Calculated properties

formula & symmetry & case & theory & remark & result & expt. \\
\hline
Zn$_3$S$_2$Se & P3m1 & +2.4% (11-20) biaxial strain & DFT-PBE & without LO-TO splitting & top zone-centre optical mode 301 cm^-1 & - \\
Zn2CdO3 & Cmc21 & +2% biaxial strain in the (001) plane & DFT-PBE & - & distance from oxygen to the furthest atom in its first coordination sphere 2.279 Å; out-of-plane strain ε$_⊥$ for the (001) orientation -2.334 % & - \\
SnSiO$_4$ & Pc & - & DFT-PBEsol & doubtful: it includes the strain energy of another functional's geometry & E$_f$ -2.08 eV atom⁻¹ & - \\
Mo$_2$SSe$_3$ & P3m1 & - & rSCAN & doubtful: it includes the strain energy of another functional's geometry & E$_f$ -0.80 eV atom⁻¹ & - \\
zinc blende indium phosphide & - & - & DFT (LDA) & - & bulk elastic modulus 71 GPa & bulk modulus 71 GPa (cubic) \\
karelianite (vanadium(III) oxide) & - & [0001]–[1-100] shear strain: +4.5% & DFT (LDA) & - & largest on-site spin moment 0.963 Bohr magnetons & unstrained V2O3 (R-3c): ordered moment 1.2 μB (for V) \\
PbTaVS$_6$ & - & ultrathin sheet & DFT (LDA) & - & CBM depth below vacuum 5.79 eV & - \\
InGa$_2$AlO$_6$ & R3 & uniaxial strain ε = +1.5% along [0001] & DFT-PBEsol & doubtful & hole effective mass (harmonic mean over directions) 1.425 m₀ & - \\